Formula, Symmetry, Functional, Calculated minimum direct band gap [eV], Calculated band gap including spin-orbit coupling [eV]
monoclinic ordered Sr0.5Ca0.5I0.5Br1.5, P2_1, r2SCAN, 4.59, 4.36